Calculated properties

## orthorhombic C1 Sc4 Se3 (Cmmm, no. 65)
r²SCAN results
volume: 18.5 Å³ per atom

## Rb2Cu2ZrS4 (P-1), Sr substituting for Rb, 1 in 6
PET-MAD-S 1.6 (machine-learned potential) results
substitution energy: -0.80 eV

## monoclinic Br2 Cl2 I2 Rb2 Te1 (C2/m, no. 12)
r²SCAN results
hole mass (harmonic mean over directions): 1.137 m_e
shear modulus (Hill average): 4.91 GPa
Young's modulus (Hill average): 12.72 GPa
energy of mixing from Rb2TeBr4I2 and Rb2TeCl4I2 in the I4/m structure: -0.145 meV/atom
Poisson's ratio (Hill average): 0.294
longitudinal speed of sound in a polycrystal: 2.093 km/s

## tetragonal As1 In4 P1 Sb2 (I-42m, no. 121), neutral antisite As on the Sb sublattice (As<sub>Sb</sub>), 32 atoms per supercell, pure elements as reference
PBEsol results
formation energy: -0.31 eV

## 1T-HfTe2 (P-3m1), Zr substituting for Hf, 1 in 9
r2SCAN+rVV10 results
remark: doubtful: it includes the strain energy of another functional's geometry
substitution energy: -0.24 eV

## orthorhombic Hf1 Pt1 Si1 (Pnma, no. 62), Ge dopant on a Si site (Ge<sub>Si</sub>), 1-in-8 replacement
MACE-MPA-0 (machine-learned potential) results
substitution energy: 0.60 eV

## CaV2O5 (P21/m), Cd substituting for V, 1 in 8
r2SCAN+rVV10 results
remark: doubtful
calculated widest gap near the Fermi level: 0.756 eV

## monoclinic Ga2 Sr2 Zn1 (C2/m, no. 12)
r²SCAN results
bulk modulus: 38 GPa

## orthorhombic Ca7 Ge1 N2 Sn2 (Cmmm, no. 65), neutral antisite Sn on the Ca sublattice (Sn<sub>Ca</sub>) (site 1 of 4), 24-atom simulation cell
PBEsol results
density of states within about 0.4 eV of the Fermi level: 0.243 states/eV per atom

## tetragonal Ir5 Nb4 Zn1 (P4/mmm, no. 123)
MACE-MPA-0 (machine-learned potential) results
volume: 15.8 Å³ per atom

## La4Zn3Ga (R-3m), Y substituting for La (next to 1 Ga and 7 Zn), 1 in 16
HSE12s results
density of states within about 0.4 eV of the Fermi level: 0.808 states/eV per atom

## tetragonal Hf1 Mn1 Rh1 Ti1 (P4mm, no. 99), neutral antisite Rh on the Hf sublattice (Rh<sub>Hf</sub>), 32 atoms per supercell, pure elements as reference
MACE-MPA-0 (machine-learned potential) results
formation energy: 0.64 eV

## monoclinic Bi1 Ga1 Sb2 Te6 (Cm, no. 8), 2D sheet, 3 layers thick
HSE06+D3 results
calculated smallest direct gap: 0.786 eV

## Mg2MoInO6 (R3), Be substituting for Mg (site 1 of 2), 1 in 8
PBEsol results
net spin moment of the cell: 3.997 μB
largest spin moment on one atom: 0.547 μB

## Ca5Mg4Y (P4/mmm), (110) surface, 5.5 Å film
r²SCAN results
surface energy: 0.55 J/m²

## cubic I6 Rb2 Re1(111) surface (Fm-3m, no. 225), film thickness 19.4 Å
HSE12 results
remark: not the ground state; doubtful: it includes the strain energy of another functional's geometry
surface energy: 0.04 J/m²